formula & functional & ΔE vs. initial structure [eV] \\
\hline
Si: the Si(001) surface with 2 B, 1 Si and 3 H added, structure 2eefa8 & r2SCAN & -7.67 \\
Ge: the Ge(001) surface with 3 P and 3 H added, structure 9d03e5 & PBEsol & 0.26 \\
SiC: 4H-SiC with 1 B and 1 N added, and 1 C removed, structure fa1d60 & PBEsol & -1.57 \\
SiO2: α-quartz with 3 Ge and 1 O added, and 3 Si removed, in charge state −2, structure 941749 & PBEsol & -1.18 \\
ZrO2: monoclinic ZrO2 with 1 C and 2 Y added, and 2 Zr removed, structure ff2bc1 & PBEsol & 0.03 \\
HfO2: monoclinic HfO2 with 1 Mg and 1 O added, in charge state +2, structure 41fc81 & PBEsol & -0.07 \\
Al2O3: α-Al2O3 with 1 C and 1 N added, and 1 Al and 2 O removed, structure ac2a6a & PBEsol & -1.16 \\
MgO: MgO with 1 B and 1 N added, and 2 Mg and 1 O removed, in charge state −2, structure 0935db & r2SCAN & -0.94 \\
GaN: GaN with 2 N added, in charge state +1, structure 7eb152 & PBEsol & -0.52 \\